Crystal	System	Theory	Remark	Result
clean tungsten (110) surface	reaction SiH(NMe2)3 → Si(NMe2)3* + H* (SiH(NMe2)3 = tris(dimethylamino)silane) at a full inhibitor layer of aniline (bound by aniline → C6H6N* + ½ H2; 2.0 per nm²), less one molecule per cell,, 1.48 nm² cell	optB88-vdW//r²SCAN+rVV10	not checked against measurements	reaction energy (from the separated reactants to the adsorbed products) -2.43 eV
step in which adsorbed RhCl(CO)2 and adsorbed AlCl3 react to give adsorbed AlCl4 and adsorbed Rh(CO)2 on Al/Rh-terminated RhAl(110)	-	RPBE//rev-vdW-DF2	this method puts whole depositions too far uphill	reaction energy (each species adsorbed separately) -0.45 eV
(0001) surface of wurtzite CoO bearing 5.7 bridging OH groups per square nanometre, representing cobalt native oxide	reaction C2H3O2* + H2 → AcOH + H* at a full inhibitor layer of acetic acid (bound by AcOH + OH* → C2H3O2* + H2O; 5.7 per nm²), 1.40 nm² cell	rev-vdW-DF2//r²SCAN+rVV10	r2SCAN+rVV10 missed its lab check on layers' densities and losses; this method nearly closes the oxide's gap	reaction energy (from the separated reactants to the adsorbed products) 0.50 eV; reaction energy (from the separated reactants to the separated products) 1.48 eV; desorption energy of the gaseous product 0.98 eV
Si(100)-(2×1) passivated with one Br per dimer atom (two per dimer)	etch step (*Si)2SiBr2 → the surface without it + SiBr2(g) (SiBr2 leaving; once the site has reacted with 1 HBr), 1.18 nm² cell	HSE06-D3(BJ)//r²SCAN+rVV10 with a ωB97M-V cluster correction	r2SCAN+rVV10 missed its lab check on desorption; includes the strain of a crowded layer	reaction energy (to the separated products) 2.53 eV; desorption energy of the gaseous product 0.69 eV